DFT results

compound	space group	theory	result
La$_3$Zn$_8$	Immm	r2SCAN	μ_0M_s 0.073 T; DOS spin polarization at E$_F$ 4 %
ordered Rb$_{0.5}$K$_{0.5}$TlI$_2$	P2/m	r2SCAN+rVV10	n(Tl 6p) per atom summed over filled states 0.9; n(I 5p) per atom summed over filled states 5.5; centroid of the occupied I 5p PDOS (E$_{VBM}$ = 0) -1.13 eV
Sc$_3$InAl$_2$	P4/mmm	r2SCAN	average interband contribution to Im(ε) in the 800–2500 nm range 28
Tl$_2$P$_2$S$_6$	Immm	HSE06	theoretical E$_g$ (direct) 2.73 eV; theoretical E$_g$ (with SOC) 2.73 eV; theoretical smallest direct gap including spin–orbit coupling (SOC) 2.73 eV
ordered Ge$_{0.5}$Si$_{0.5}$As$_{0.5}$P$_{0.5}$	P3m1	r2SCAN+rVV10	in-plane (ab) electron effective mass 0.34 m_e; electron effective mass along [001] 0.40 m_e
Ca$_2$NI	P6$_3$/mmc	r2SCAN	second-order elastic constant C$_{11}$ 118 GPa; second-order elastic constant C$_{12}$ 37.6 GPa; second-order elastic constant C$_{13}$ 23.2 GPa; second-order elastic constant C$_{33}$ 99.4 GPa; second-order elastic constant C$_{44}$ 29.2 GPa
Pd4CuAs2	P4/mmm	r2SCAN	(ρλ)_max (worst transport axis) 10.2 ×10⁻¹⁶ Ω m²
ordered K$_{0.5}$Na$_{1.5}$PaSe$_3$	C2/m	r2SCAN+rVV10	avg. Bader charge (K) 0.77 e; avg. Bader charge (Na) 0.86 e; avg. Bader charge (Pa) 2.10 e; avg. Bader charge (Se) -1.26 e